DFT results

crystal  space group  case  theory  DOS within ~0.4 eV of E$_F$ [states/eV per atom]
C$_2$TaZr  R$\bar{3}$m  neutral Ta vacancy defect (VTa), supercell of 32 atoms  r2SCAN+SOC  0.212